{"formula": "Mn-Pt-Ni compound Mn₂PtNi", "sg": "Pmmm", "xc": "vdW-DF-cx", "V/N [Å^3/atom]": 13.3}
{"formula": "ordered Al₀.₅Ga₀.₅P", "sg": "P-4m2", "case": "-1% biaxial strain in the (001) plane", "xc": "PET-OMat-S (machine-learned potential)", "V/N [Å^3/atom]": 20.6}